Within r²SCAN+rVV10, the reaction Ru(acac)2(CO)2 → Ru(acac)(CO)2* + acac* (Ru(acac)2(CO)2 = bis(acetylacetonato)dicarbonylruthenium) on clean (110) facet of Mo (supercell area of 1.54 nm²) (remark: not checked against measurements; a structure isn't fully relaxed) is found to have a reaction energy (from the separated reactants to the adsorbed products) of -6.39 eV. HfCl4 adsorbed on a full inhibitor layer of 1,2-ethanedithiol (bound by ethanedithiol + OH* → C2H5S2* + H2O; 3.3 per nm²) on amorphous HfO2 film surface with an areal OH density of 6.7/nm² (A = 1.19 nm², P = 10 Pa) was studied in transition-state theory on r²SCAN+rVV10 (remark: not checked against measurements; one patch of a glass that a learned potential made; with estimated vibrations), where its log10 of the equilibrium fractional coverage by the intact molecule, ignoring reactions (250 °C) equals -3.2. Within transition-state theory on rev-vdW-DF2//r²SCAN+rVV10, the reaction Ru(tmm)(CO)3 → RuC7H6O3* (in which the surface's O-H bond parts; Ru(tmm)(CO)3 = tricarbonyl(trimethylenemethane)ruthenium) at a full inhibitor layer of (dimethylamino)trimethylsilane (bound by SiMe3(NMe2) + H* → SiC3H9* + C2H7N; 2.8 per nm²) on hydroxylated wurtzite ZnO(0001) (5.6 bridging OH/nm²) (A = 1.44 nm², P = 10 Pa) (remark: not checked against measurements; the polar slab has an unscreened field; the product can fall back, so it assumes a further step that takes 1 s; with estimated vibrations) is found to have a log10 of the net rate per site in s⁻¹, ignoring competing reactions (150 °C) of -31.4, a log10 of the net rate per site in s⁻¹, ignoring competing reactions (250 °C) of -28.3 and a log10 of the net rate per site in s⁻¹, ignoring competing reactions (350 °C) of -26.2. H2 adsorbed on TiN(111), with a full layer of O in the places of the next N, and H on one O in three, carrying the product of O-H* + Ru(dmbd)(CO)3 → O-Ru(CO)3(dmbd·H)* (supercell area of 0.93 nm²) was studied in r²SCAN+rVV10 (remark: includes a rearrangement of the surface), where its shortest distance from the molecule's H to the surface's Ru equals 1.85 Å, its elongation of the molecule's most stretched H-H bond on adsorption equals 8 % and its net Bader charge of the adsorbed molecule equals 0.06 e. The reaction Hf(MeCp)2Me(OMe) → Hf(MeCp)2(OMe)* + Me* (opening one of the surface's Si-N bonds; Hf(MeCp)2Me(OMe) = methoxo(methyl)bis(methylcyclopentadienyl)hafnium) on a-Si3N4 (F: 4.3 nm⁻², NH: 4.3 nm⁻²) (A = 1.16 nm², P = 10 Pa) was studied in transition-state theory on optB88-vdW//r²SCAN+rVV10 (remark: r2SCAN+rVV10 missed its lab check on sticking probabilities; its edge-sharing tetrahedra may be unusually reactive; one patch of a glass that a learned potential made; the saddle may be that of another motion; the slab has a lower form; with estimated vibrations), where its log10 of the rate constant of the reaction from the adsorbed state in s⁻¹ (250 °C) equals -1.3. Within transition-state theory on r²SCAN+rVV10, the reaction [C4H9S]* + MoCl5 → Cl* + [C4H9S]MoCl4 at a full inhibitor layer of butanethiol (bound by BuSH → C4H9S* + ½ H2; 5.4 per nm²), less one molecule per cell, on clean (111) facet of Pt (A = 1.67 nm², P = 10 Pa) (remark: not checked against measurements; a lower path may exist; from a constrained structure, not a true saddle; the products lie above the transition state; the separated products may be too high; the top may be a constrained point on the way into the layer; with estimated vibrations) is found to have a log10 of the net rate per site in s⁻¹, ignoring competing reactions (250 °C) of -2.9, a log10 of the net rate per site in s⁻¹, ignoring competing reactions (400 °C) of 0.4 and a log10 of the net rate per site in s⁻¹, ignoring competing reactions (550 °C) of 1.4. The reaction Ru(cymene)(chd·H)* + H2 → RuH(cymene)* + chd·H2 on amorphous TiO2 surface with 4.1 OH per nm², after Ru(cymene)(chd) adsorption via H transfer from O-H* to chd, giving O-Ru(cymene)(chd·H)* (A = 1.46 nm², P = 10 Pa) was studied in transition-state theory on optB88-vdW//r²SCAN+rVV10 (remark: not checked against measurements; one patch of a glass that a learned potential made), where its Arrhenius activation energy of desorption of the gaseous product (250 °C) equals 0.94 eV and its log10 of the rate constant of desorption of the gaseous product in s⁻¹ (250 °C) equals 7.9. Within transition-state theory on HSE06-D3(BJ)//r²SCAN+rVV10, the reaction O-[C3H9Si]* + MoO2Cl2 → O-MoO2Cl* + [C3H9Si]Cl at a full inhibitor layer of (dimethylamino)trimethylsilane (bound by SiMe3(NMe2) + H* → SiC3H9* + C2H7N; 2.3 per nm²) on hydroxylated rutile SnO2(110), with 4.7 terminal OH and 4.7 bridging OH per nm² (1.29 nm² cell, gas at 10 Pa) (remark: not checked against measurements; an unconfirmed saddle; sensitive to the slab's thickness; with estimated vibrations) is found to have a log10 of the net rate per site in s⁻¹, ignoring competing reactions (250 °C) of -18.1, a log10 of the net rate per site in s⁻¹, ignoring competing reactions (400 °C) of -14.1 and a log10 of the net rate per site in s⁻¹, ignoring competing reactions (550 °C) of -11.5. Within r²SCAN+rVV10, the reaction [C5H14NSi]* + HfCp2Me2 → Me* + [C5H14NSi]Hf(C5H5)2Me* (HfCp2Me2 = bis(cyclopentadienyl)dimethylhafnium) at a full inhibitor layer of (dimethylamino)trimethylsilane (bound by SiMe3(NMe2) → SiC5H14N* + ½ H2; 1.9 per nm²) on clean (0001) facet of Ru (supercell area of 1.57 nm²) (remark: not checked against measurements) is found to have a reaction energy (from the separated reactants to the adsorbed products) of 0.10 eV. Within HSE06-D3(BJ)//r²SCAN+rVV10, the reaction O-H* + Ru(PhEt)(Et-chd) → O-Ru(Et-chd)(PhEt·H)* (Ru(PhEt)(Et-chd) = (1-ethyl-1,4-cyclohexadiene)(ethylbenzene)ruthenium) on amorphous InGaZnO4 with 6.9 OH per nm² (1.16 nm² cell) (remark: not checked against measurements; one patch of a glass that a learned potential made; the slab has a lower form) is found to have a reaction energy (from the separated reactants to the adsorbed products) of -0.47 eV. Tetrakis(dimethylamido)hafnium adsorbed on a full inhibitor layer of (dimethylamino)trimethylsilane (bound by SiMe3(NMe2) → SiC5H14N* + ½ H2; 2.0 per nm²), less one molecule per cell, on clean (111) facet of Rh (supercell area of 0.99 nm²) was studied in r²SCAN+rVV10 (remark: not checked against measurements; r2SCAN+rVV10's magnetism here may be an artefact), where its molecular adsorption energy (negative if bound) equals -1.27 eV. Within transition-state theory on optB88-vdW//r²SCAN+rVV10, the reaction MoO2(acac)* + H2 → (MoO2(acac)·H2)* (with its H-H bond parted) on amorphous MoO3 with 4.1 OH per nm² (a model of molybdenum's native oxide), carrying the product of O-H* + MoO2(acac)2 → O-MoO2(acac)* + Hacac (1.46 nm² cell, gas at 10 Pa) (remark: not checked against measurements; from a constrained structure, not a true saddle; one patch of a glass that a learned potential made; the precursor's own reaction is doubtful; with estimated vibrations) is found to have a Arrhenius activation energy of the reaction from the adsorbed state (250 °C) of 1.85 eV, a log10 of the rate constant of the reaction from the adsorbed state in s⁻¹ (250 °C) of -6.6, a log10 of the reverse rate constant in s⁻¹ (250 °C) of -1.6 and a log10 of the reaction probability per collision (250 °C) of -18.6. The reaction O-[C5H13O2Si]* + MoCl5 → O-MoCl4* + [C5H13O2Si]Cl at a full inhibitor layer of trimethoxy(propyl)silane (bound by Si(nPr)(OMe)3 + H* → SiC5H13O2* + CH4O; 1.6 per nm²) on amorphous Ta2O5 film surface with an areal OH density of 4.7/nm² (A = 1.27 nm², P = 10 Pa) was studied in transition-state theory on HSE06-D3(BJ)//r²SCAN+rVV10 (remark: not checked against measurements; an unconfirmed saddle; one patch of a glass that a learned potential made; the slab has a lower form; with estimated vibrations), where its log10 of the rate constant of the reaction from the adsorbed state in s⁻¹ (400 °C) equals 0.4. The reaction MoO2Cl2 → MoOCl2* + O* at a full inhibitor layer of ethanol (bound by EtOH → C2H5O* + ½ H2; 6.7 per nm²), less one molecule per cell, on bare W(110) (1.48 nm² cell) was studied in rev-vdW-DF2//r²SCAN+rVV10 (remark: not checked against measurements; the reference layer relaxed to a lower form; the top may be a constrained point on the way into the layer; the top of the way in, as none of the reaction's own was located), where its transition-state energy (relative to the separated reactants) equals -0.71 eV and its shift of the transition-state energy by the inhibitor (inhibited less uninhibited surface, each at its best site) equals 3.66 eV. Tricarbonyl(trimethylenemethane)ruthenium adsorbed on a full inhibitor layer of (dimethylamino)trimethylsilane (bound by SiMe3(NMe2) + H* → SiC3H9* + C2H7N; 2.8 per nm²), less one molecule per cell, on model of the native oxide film on cobalt, wurtzite CoO(0001) with bridging OH at a surface density of 5.7 nm⁻² (A = 1.40 nm², P = 10 Pa) was studied in transition-state theory on HSE06-D3(BJ)//r²SCAN+rVV10 (remark: not checked against measurements; with estimated vibrations), where its log10 of the equilibrium fractional coverage by the intact molecule, ignoring reactions (250 °C) equals -6.3. Within transition-state theory on rev-vdW-DF2//r²SCAN+rVV10, the reaction Hf(NMe2)4 → C8H23HfN4* + H* (by C-H scission; Hf(NMe2)4 = tetrakis(dimethylamido)hafnium) on bare Ta(110) (1.23 nm² cell, gas at 10 Pa) (remark: this method missed its lab check on sticking probabilities) is found to have a log10 of the net rate per site in s⁻¹, ignoring competing reactions (150 °C) of 4.1, a log10 of the net rate per site in s⁻¹, ignoring competing reactions (250 °C) of 4.1, a log10 of the net rate per site in s⁻¹, ignoring competing reactions (350 °C) of 4.0 and a log10 of the net rate per site in s⁻¹, ignoring competing reactions (450 °C) of 4.0. The reaction Si-H* + Hf(MeCp)2Me(OMe) → Si-Hf(MeCp)2(OMe)* + CH4 (Hf(MeCp)2Me(OMe) = methoxo(methyl)bis(methylcyclopentadienyl)hafnium) on Si-H-terminated α-cristobalite SiO2(101) (4.9 groups/nm²) (A = 1.63 nm², P = 10 Pa) was studied in transition-state theory on optB88-vdW//r²SCAN+rVV10 (remark: r2SCAN+rVV10 missed its lab check on sticking probabilities; with estimated vibrations), where its log10 of the net rate per site in s⁻¹, ignoring competing reactions (150 °C) equals -16.5, its log10 of the net rate per site in s⁻¹, ignoring competing reactions (250 °C) equals -14.2, its log10 of the net rate per site in s⁻¹, ignoring competing reactions (350 °C) equals -12.6 and its log10 of the net rate per site in s⁻¹, ignoring competing reactions (450 °C) equals -11.4. The reaction Ge-H* + SiCl4 → Ge-Cl* + SiHCl3 on Si0.5Ge0.5(100)-(2×1), with one H on each dimer atom (1.22 nm² cell) was studied in ωB97M-V//r²SCAN+rVV10 (remark: not checked against measurements; one random arrangement of the alloy), where its reaction energy (from the separated reactants to the adsorbed products) equals -0.29 eV, its reaction energy (from the separated reactants to the separated products) equals 0.10 eV and its desorption energy of the gaseous product equals 0.39 eV. The reaction Hf(NMe2)4 → C8H23HfN4* + H* (by C-H scission; Hf(NMe2)4 = tetrakis(dimethylamido)hafnium) at a full inhibitor layer of butanethiol (bound by BuSH + OH* → C4H9S* + H2O; 3.8 per nm²), less one molecule per cell, on Ru(0001) surface covered by disordered RuO2 with 3.8 OH/nm² (Ru native-oxide model) (supercell area of 1.57 nm²) was studied in rev-vdW-DF2//r²SCAN+rVV10 (remark: not checked against measurements; an unconfirmed saddle; its electronic state is in doubt; one patch of a glass that a learned potential made; the reference layer relaxed to a lower form), where its transition-state energy (relative to the separated reactants) equals 0.47 eV and its shift of the transition-state energy by the inhibitor (inhibited less uninhibited surface, each at its best site) equals 2.03 eV. The reaction [C5H14NSi]* + MoO2Cl2 → Cl* + [C5H14NSi]MoO2Cl* at a full inhibitor layer of (dimethylamino)trimethylsilane (bound by SiMe3(NMe2) → SiC5H14N* + ½ H2; 1.9 per nm²) on bare Ir(111) (1.59 nm² cell, gas at 10 Pa) was studied in transition-state theory on rev-vdW-DF2//r²SCAN+rVV10 (remark: not checked against measurements; an unconfirmed saddle; with estimated vibrations), where its log10 of the rate constant of the reaction from the adsorbed state in s⁻¹ (400 °C) equals 5.8. AlCl3 adsorbed on a full inhibitor layer of aniline (bound by aniline → C6H6N* + ½ H2; 5.4 per nm²) on clean (111) facet of Cu (supercell area of 1.48 nm²) was studied in transition-state theory on rev-vdW-DF2//r²SCAN+rVV10 (remark: not checked against measurements; with estimated vibrations), where its Arrhenius activation energy of molecular desorption (250 °C) equals 0.61 eV, its log10 of the rate constant of molecular desorption in s⁻¹ (150 °C) equals 9.2, its log10 of the rate constant of molecular desorption in s⁻¹ (250 °C) equals 10.6 and its log10 of the rate constant of molecular desorption in s⁻¹ (350 °C) equals 11.5. Within transition-state theory on optB88-vdW//r²SCAN+rVV10, tetrakis(dimethylamido)molybdenum adsorbed on amorphous WO3 with 4.1 OH per nm² (a model of tungsten's native oxide) (1.46 nm² cell) (remark: not checked against measurements; one patch of a glass that a learned potential made) is found to have a Arrhenius activation energy of molecular desorption (250 °C) of 2.02 eV, a log10 of the rate constant of molecular desorption in s⁻¹ (150 °C) of -3.0, a log10 of the rate constant of molecular desorption in s⁻¹ (250 °C) of 1.7, a log10 of the rate constant of molecular desorption in s⁻¹ (350 °C) of 4.8 and a log10 of the rate constant of molecular desorption in s⁻¹ (450 °C) of 7.0. Within r²SCAN+rVV10, the reaction C2H5O* → C2H4O + H* at a full inhibitor layer of ethanol (bound by EtOH → C2H5O* + H*; 5.1 per nm²) on clean (001) surface of C54-TiSi2 (supercell area of 1.57 nm²) (remark: this method missed its lab check on layers' densities and losses; a lower path may exist; the slab has a lower form) is found to have an activation barrier of 1.70 eV and a largest barrier from a minimum on the path itself of 1.75 eV. Within ωB97M-V//r²SCAN+rVV10, the reaction MoOF3* + H2 → MoHF3(OH)* on (0001) face of AlN with NH2 on three quarters of the surface aluminum atoms and NH3 on the remainder, after MoOF4 converts one N-H* site to N-MoOF3* with loss of HF (supercell area of 1.00 nm²) (remark: not checked against measurements; the polar slab has an unscreened field; the precursor's own reaction is doubtful; the reference surface relaxed to a lower form) is found to have a transition-state energy (relative to the separated reactants) of 1.87 eV and a reaction energy (from the separated reactants to the adsorbed products) of 0.61 eV. Within transition-state theory on HSE06-D3(BJ)//r²SCAN+rVV10, the reaction [C4H9S]* + Hf(NMe2)4 → NMe2* + [C4H9S]Hf(NMe2)3 (Hf(NMe2)4 = tetrakis(dimethylamido)hafnium) at a full inhibitor layer of butanethiol (bound by BuSH + NH2* → C4H9S* + NH3; 3.4 per nm²), less one molecule per cell, on NH2/H-terminated Si(100)-(2×1) (one of each per dimer, all NH2 on the same side of the dimer row) (A = 1.18 nm², P = 10 Pa) (remark: not checked against measurements; from a constrained structure, not a true saddle; the separated products may be too high; with estimated vibrations) is found to have a log10 of the net rate per site in s⁻¹, ignoring competing reactions (150 °C) of -8.8, a log10 of the net rate per site in s⁻¹, ignoring competing reactions (250 °C) of -8.4 and a log10 of the net rate per site in s⁻¹, ignoring competing reactions (350 °C) of -8.1. The reaction MoO2Cl2 → MoO2Cl2* (between the inhibitors) at a full inhibitor layer of butanethiol (bound by BuSH → C4H9S* + ½ H2; 6.5 per nm²), less one molecule per cell, on clean NiAl (110) facet (supercell area of 0.92 nm²) was studied in optB88-vdW//r²SCAN+rVV10 (remark: not checked against measurements; the reference layer relaxed to a lower form), where its reaction energy (from the separated reactants to the adsorbed products) equals -2.01 eV. Within transition-state theory on optB88-vdW//r²SCAN+rVV10, the reaction MoO2Cl2 → MoOCl2* + O* at a full inhibitor layer of aniline (bound by aniline → C6H6N* + ½ H2; 3.9 per nm²) on pristine cubic TaN(100), distorted (A = 1.54 nm², P = 10 Pa) (remark: not checked against measurements; from a constrained structure, not a true saddle; its electronic state is in doubt; other bonds change too; the ideal slab's distortion is peculiar to this cell; with estimated vibrations) is found to have a log10 of the reverse rate constant in s⁻¹ (400 °C) of -3.7 and a log10 of the reaction probability per collision (400 °C) of -0.8.